{"compound": "SiH₂", "space_group": "P2₁/m, monoclinic", "method": "r2SCAN+rVV10", "mean Bader basin volume (Si) [Å³]": 14.7, "mean Bader basin volume (H) [Å³]": 12.7}
{"compound": "intermetallic Pt₄Cu₃Ga", "space_group": "I4/mmm, tetragonal", "method": "DFT-r2SCAN", "mean Bader basin volume (Pt) [Å³]": 17.3, "mean Bader basin volume (Cu) [Å³]": 10.1, "mean Bader basin volume (Ga) [Å³]": 10.0}